Computed values

DFT-HSE06 predicts that Ga₂Al₃BSb₅As (space group Cm, no. 8) (remark: doubtful: it includes the strain energy of another functional's geometry) has an energy relative to the composition-weighted average of Ga₂Al₃BAs₆ and Ga₂Al₃BSb₆ in their Cm forms of 13.61 meV/atom.